First-principles data

| Crystal | Space group | Functional | Heat of formation [eV atom⁻¹] |
|---|---|---|---|
| LiRh<sub>2</sub>Sn | #225 | PBEsol | -0.6 |
| B<sub>3</sub>FrO<sub>5</sub> | #15 | r2SCAN | -2.5 |
| CaLa2GeI4 | P-3m1 | r2SCAN+rVV10 | -1.6 |
| tetragonal Br<sub>5</sub>CsPb<sub>2</sub> | - | r2SCAN+rVV10 | -1.3 |